amorphous GaZnO_x (Ga/Zn = 5/1), Zn atom (neighbours O at 1.88, 1.91, 2.01 and 2.31 Å; nearest metal Ga at 2.89 Å; 2.7 Å from the defect) at interstitial H (charge +1; as a hydroxyl; nearest metals Ga at 2.4 Å, Ga at 2.4 Å, Ga at 2.6 Å, Zn at 2.7 Å and Zn at 3.1 Å); r2SCAN meta-GGA (remark: such values missed their lab check; a learned potential made the glass; the sign means little, as η is near 1); ⁶⁷Zn quadrupolar coupling constant C_Q -38.0 MHz; η (EFG) 0.98
amorphous InZnO_x (In/Zn = 1/5), Zn atom (bonded to 4 O; 2.61 Å from the defect) at interstitial H (charge -1; as H on metal; nearest metals Zn at 1.6 Å, Zn at 1.6 Å, Zn at 2.6 Å, Zn at 2.7 Å and Zn at 2.9 Å); r2SCAN meta-GGA (remark: such values missed their lab check; a learned potential made the glass; the structure isn't a minimum in HSE06; usually not the lowest form at this charge; includes a lasting rearrangement of the glass); ⁶⁷Zn quadrupolar coupling constant C_Q 19.4 MHz; η (EFG) 0.49
amorphous InZnO_x (In/Zn = 1/2), Zn atom (bonded to 4 O; 1.84 Å from the defect) at an O vacancy (charge +2; the missing O was bonded to 1 In and 3 Zn; nearest metals Zn at 1.8 Å, In at 2.5 Å, Zn at 2.5 Å, Zn at 2.6 Å and In at 3.3 Å); r2SCAN meta-GGA (remark: such values missed their lab check; a learned potential made the glass; includes a lasting rearrangement of the glass); ⁶⁷Zn quadrupolar coupling constant C_Q 22.6 MHz; η (EFG) 0.78
amorphous InZnO_x (In/Zn = 1/3), Zn atom (bonded to 5 O; 3.82 Å from the defect) at interstitial H (charge -1; as H on metal; nearest metals Zn at 1.6 Å, Zn at 1.9 Å, In at 2.2 Å, Zn at 3.0 Å and Zn at 3.1 Å); LAK on r²SCAN geometries (remark: such values missed their lab check; a learned potential made the glass; usually not the lowest form at this charge); ⁶⁷Zn quadrupolar coupling constant C_Q 17.8 MHz
amorphous oxide with a metal composition of In:Ga:Zn = 1:2:1, Zn atom (bonded to 4 O at 2.00 to 2.05 Å), non-defective cell, melt-quench realization 7; r2SCAN meta-GGA (remark: such values missed their lab check; a learned potential made the glass); ⁶⁷Zn quadrupolar coupling constant C_Q 10.1 MHz; η (EFG) 0.29
amorphous oxide with a metal composition of In:Ga:Zn = 1:3:2, Zn atom (neighbours O at 1.95, 1.97 and 2.01 Å; H at 1.72 Å; nearest metal Zn at 2.89 Å; 1.7 Å from the defect) at an O vacancy holding two H (charge 0; as two H on metals; the missing O was bonded to 1 Ga and 3 Zn; nearest metals Zn at 1.7 Å, Zn at 2.0 Å, Ga at 2.3 Å, Zn at 2.9 Å and Ga at 3.2 Å); HSE06 on r²SCAN geometries (remark: such values missed their lab check; a learned potential made the glass); ⁶⁷Zn quadrupolar coupling constant C_Q -12.7 MHz; η (EFG) 0.12
amorphous oxide with a metal composition of In:Ga:Zn = 1:4:1, Zn atom (bonded to 4 O; 3.65 Å from the defect) at an O vacancy holding one H (charge +1; as H on metal; the missing O was bonded to 2 Ga and 1 Zn; nearest metals Ga at 1.9 Å, Ga at 1.9 Å, Zn at 2.3 Å, Zn at 3.6 Å and Zn at 3.7 Å); HSE06 on r²SCAN geometries (remark: such values missed their lab check; a learned potential made the glass); ⁶⁷Zn quadrupolar coupling constant C_Q 41.4 MHz
amorphous oxide with a metal composition of In:Ga:Zn = 5:1:6, Zn atom (bonded to 4 O at 1.92 to 2.01 Å), non-defective cell, melt-quench realization 6; HSE06 on r²SCAN geometries (remark: such values missed their lab check; a learned potential made the glass); ⁶⁷Zn quadrupolar coupling constant C_Q 29.8 MHz
amorphous oxide with a metal composition of In:Ga:Zn = 2:1:2, Zn atom (bonded to 4 O; 2.50 Å from the defect) at two interstitial H from a split H2 (charge 0; as one H on metal and a hydroxyl; the metals nearest to either H are In at 1.9 Å, Zn at 2.4 Å, Zn at 2.4 Å, Zn at 2.5 Å and Zn at 2.5 Å); r2SCAN meta-GGA (remark: such values missed their lab check; a learned potential made the glass); ⁶⁷Zn quadrupolar coupling constant C_Q -24.6 MHz; η (EFG) 0.54
amorphous InZnO_x (In/Zn = 5/1), Zn atom (bonded to 4 O; 2.36 Å from the defect) at two interstitial H from a split H2 (charge 0; as one H on metal and a hydroxyl; the metals nearest to either H are In at 1.8 Å, Zn at 2.3 Å, Zn at 2.4 Å, In at 2.8 Å and In at 2.8 Å); r2SCAN meta-GGA (remark: such values missed their lab check; a learned potential made the glass); ⁶⁷Zn quadrupolar coupling constant C_Q -28.7 MHz; η (EFG) 0.76
amorphous InZnO_x (In/Zn = 2/1), Zn atom (bonded to 4 O; 2.41 Å from the defect) at interstitial H (charge -1; as a hydroxyl; nearest metals Zn at 2.4 Å, In at 2.5 Å, Zn at 2.6 Å, In at 2.8 Å and In at 3.1 Å); LAK on r²SCAN geometries (remark: such values missed their lab check; a learned potential made the glass; metals trap two of the electrons, and in HSE06 such forms are almost never as stable as charge +1; includes a lasting rearrangement of the glass); ⁶⁷Zn quadrupolar coupling constant C_Q 10.8 MHz
amorphous oxide with a metal composition of In:Ga:Zn = 5:1:3, Zn atom (bonded to 4 O; 3.21 Å from the defect) at an O vacancy holding one H (charge -1; as H on metal; the missing O was bonded to 2 In, 1 Ga and 1 Zn; nearest metals Ga at 1.8 Å, In at 2.1 Å, In at 2.2 Å, Zn at 2.2 Å and In at 3.5 Å); HSE06 on r²SCAN geometries (remark: such values missed their lab check; a learned potential made the glass; it may ionize in a larger cell; metals trap two of the electrons, and in HSE06 such forms are almost never as stable as charge +1; the sign means little, as η is near 1); ⁶⁷Zn quadrupolar coupling constant C_Q -20.2 MHz
amorphous oxide with a metal composition of In:Ga:Zn = 1:3:6, Zn atom (bonded to 4 O at 1.91 to 2.08 Å), non-defective cell, melt-quench realization 6; HSE06 on r²SCAN geometries (remark: such values missed their lab check; a learned potential made the glass); ⁶⁷Zn quadrupolar coupling constant C_Q -24.0 MHz
amorphous oxide with a metal composition of In:Ga:Zn = 1:1:2, Zn atom (bonded to 4 O; 3.52 Å from the defect) at an O vacancy holding two H (charge +2; as one H on metal and a hydroxyl; the missing O was bonded to 1 In, 1 Ga and 2 Zn; nearest metals Zn at 2.0 Å, Zn at 2.0 Å, In at 2.2 Å, Ga at 2.4 Å and Zn at 3.4 Å); r2SCAN meta-GGA (remark: such values missed their lab check; a learned potential made the glass); ⁶⁷Zn quadrupolar coupling constant C_Q 18.3 MHz; η (EFG) 0.34
amorphous GaZnO_x (Ga/Zn = 1/1), Zn atom (bonded to 4 O; to 5 O without the defect; 2.26 Å from the defect) at an O vacancy (charge 0; the missing O was bonded to 2 Ga and 1 Zn; nearest metals Ga at 1.5 Å, Ga at 1.6 Å, Zn at 2.3 Å, Zn at 3.3 Å and Ga at 3.6 Å); LAK on r²SCAN geometries (remark: such values missed their lab check; a learned potential made the glass); ⁶⁷Zn quadrupolar coupling constant C_Q 22.6 MHz
amorphous oxide with a metal composition of In:Ga:Zn = 3:1:1, Zn atom (bonded to 4 O; 3.05 Å from the defect) at an O vacancy (charge +2; the missing O was bonded to 3 In; nearest metals In at 2.4 Å, In at 2.5 Å, In at 3.0 Å, Zn at 3.1 Å and In at 3.2 Å); HSE06 on r²SCAN geometries (remark: such values missed their lab check; a learned potential made the glass); ⁶⁷Zn quadrupolar coupling constant C_Q -28.2 MHz
amorphous GaZnO_x (Ga/Zn = 1/5), Zn atom (neighbours O at 1.77 and 1.80 Å; nearest metal Zn at 2.86 Å; 2.45 Å from the defect) at an O vacancy (charge +2; the missing O was bonded to 1 Ga and 2 Zn; nearest metals Ga at 1.8 Å, Zn at 2.1 Å, Zn at 2.5 Å, Zn at 3.2 Å and Zn at 3.6 Å); HSE06 on r²SCAN geometries (remark: such values missed their lab check; a learned potential made the glass); ⁶⁷Zn quadrupolar coupling constant C_Q -65.6 MHz; η (EFG) 0.15
amorphous GaZnO_x (Ga/Zn = 2/1), Zn atom (bonded to 3 O; to 4 O without the defect; 2.46 Å from the defect) at an O vacancy holding one H (charge +1; as H on metal; the missing O was bonded to 2 Ga and 2 Zn; nearest metals Ga at 1.7 Å, Ga at 2.2 Å, Zn at 2.5 Å, Zn at 2.5 Å and Zn at 2.9 Å); LAK on r²SCAN geometries (remark: such values missed their lab check; a learned potential made the glass); ⁶⁷Zn quadrupolar coupling constant C_Q 55.5 MHz
amorphous oxide with a metal composition of In:Ga:Zn = 4:1:1, Zn atom (bonded to 5 O; to 4 O without the defect; 3.02 Å from the defect) at an O vacancy holding two H (charge +2; as one H on metal and a hydroxyl; the missing O was bonded to 3 In and 1 Zn; nearest metals In at 2.1 Å, In at 2.3 Å, Zn at 2.3 Å, In at 2.6 Å and Ga at 3.3 Å); r2SCAN meta-GGA (remark: such values missed their lab check; a learned potential made the glass); ⁶⁷Zn quadrupolar coupling constant C_Q 14.1 MHz; η (EFG) 0.49
amorphous InZnO_x (In/Zn = 1/1), Zn atom (bonded to 4 O at 1.94 to 2.11 Å), non-defective cell, melt-quench realization 5; HSE06 on r²SCAN geometries (remark: such values missed their lab check; a learned potential made the glass); ⁶⁷Zn quadrupolar coupling constant C_Q 19.5 MHz
amorphous GaZnO_x (Ga/Zn = 1/2), Zn atom (bonded to 4 O; 2.87 Å from the defect) at interstitial H (charge +1; as a hydroxyl; nearest metals Ga at 2.2 Å, Ga at 2.4 Å, Zn at 2.5 Å, Zn at 2.7 Å and Zn at 2.9 Å); r2SCAN meta-GGA (remark: such values missed their lab check; a learned potential made the glass); ⁶⁷Zn quadrupolar coupling constant C_Q -24.1 MHz; η (EFG) 0.73
amorphous In-Ga-Zn oxide (In:Ga:Zn = 1:1:4), Zn atom (bonded to 4 O at 1.91 to 2.05 Å), defect-free, quenched sample 5; r2SCAN meta-GGA (remark: such values missed their lab check; a learned potential made the glass); ⁶⁷Zn quadrupolar coupling constant C_Q -16.7 MHz; η (EFG) 0.30
amorphous oxide with a metal composition of In:Ga:Zn = 2:1:3, Zn atom (bonded to 4 O; 3.85 Å from the defect) at interstitial H (charge -1; as H on metal; nearest metals Ga at 1.6 Å, In at 2.1 Å, In at 2.9 Å, Zn at 3.4 Å and Ga at 3.7 Å); LAK on r²SCAN geometries (remark: such values missed their lab check; a learned potential made the glass; usually not the lowest form at this charge; includes a lasting rearrangement of the glass); ⁶⁷Zn quadrupolar coupling constant C_Q 21.7 MHz
amorphous InGaZnO4, Zn atom (bonded to 4 O; 2.96 Å from the defect) at an O vacancy holding one H (charge -1; as H on metal; the missing O was bonded to 2 Ga and 1 Zn; nearest metals Ga at 1.4 Å, Zn at 1.9 Å, Ga at 2.3 Å, Ga at 3.0 Å and Zn at 3.4 Å); LAK on r²SCAN geometries (remark: such values missed their lab check; a learned potential made the glass; it may ionize in a larger cell; metals trap two of the electrons, and in HSE06 such forms are almost never as stable as charge +1); ⁶⁷Zn quadrupolar coupling constant C_Q 18.9 MHz